Computed values

Q: What does LDA give for IrCr2SbO8 (Cmmm) (+1.5% uniaxial strain along [001])?
A: The total magnetic moment per atom is 0.34 μB per atom.

Q: What does PBEsol give for orthorhombic Pd<sub>2</sub>CoFe (No. 47)?
A: The total magnetic moment per atom is 1.37 μB per atom.

Task: estimate the BEEF-vdW result for LiZrCoPb (P4222).
Answer: total magnetic moment per atom 0.15 μB per atom

Q: What does PBEsol give for rosiaite-type NiSb2O6 (P-31m) (at 1.5 GPa)?
A: The total magnetic moment per atom is 0.22 μB per atom.

Task: estimate the PBEsol+SOC result for tetragonal SnPu<sub>3</sub> (No. 99).
Answer: total magnetic moment per atom 0.00 μB per atom

Q: What does PBEsol give for cubic Ni<sub>7</sub>Ta (No. 225) (uniaxial [110] strain of -3%) (remark: doubtful)?
A: The total magnetic moment per atom is 0.06 μB per atom.

Task: estimate the r²SCAN result for orthorhombic Al<sub>4</sub>PtNiCo<sub>10</sub> (No. 44) (uniaxial [100] strain of -1.5%) (remark: doubtful: the cells may be in different spin or electronic states, so their differences needn't come from the stated change).
Answer: total magnetic moment per atom 0.92 μB per atom

Q: What does LDA give for paramontroseite VO2 (Pnma) (-2% uniaxial strain along [001])?
A: The total magnetic moment per atom is 0.33 μB per atom.